Calculated properties

Q: What does B2GP-PLYP-D3(BJ)//ωB97X-D3(BJ) give for the gas-phase dissociative ionization e⁻ + CoFCl(tmeda) → CoCl(tmeda) + F⁺ + 2 e⁻ (tmeda: tetramethylethylenediamine) (remark: not checked against measurements)?
A: The thermodynamic energy threshold E_thr at 0 K is 22.26 eV.